Simulation summary

Sr2ZnO3 in C2/c by DFT-r2SCAN -> shear modulus 46 GPa, Young's modulus E 118 GPa
V3S in I-42m, no. 121 by isotropic Eliashberg theory in r2SCAN -> Tc (isotropic Migdal–Eliashberg) 4.6 K
Ag2RuSc8 in C2/m, no. 12 by r2SCAN, with independent particles -> k (film, λ = 248 nm) 1.82, refractive index n of the film at 248 nm 1.35
GeSiTe3 in P-31m, no. 162, (10-13) face by DFT-r2SCAN -> WF 4.93 eV
Ti4Ca3BaO12 in P4/mmm, no. 123 by r2SCANh -> calculated Eg (with SOC) 3.06 eV, density 4.56 g/cc, energy relative to the most stable decomposition products 53 meV/atom
P2Te2O9 in Cc, no. 9 by DFT-r2SCAN -> formation energy from the elements -1.75 eV atom⁻¹ [experimental value: formation enthalpy = -2264.4 kJ/mol (298 K)]
AlGaN2 in P3m1, no. 156 by DFT-HSE06 -> calculated VBM–CBM gap 4.24 eV
Pd13B2 in P-1, no. 2 by DFT-r2SCAN -> magnetic moment per atom 0.00 μB/atom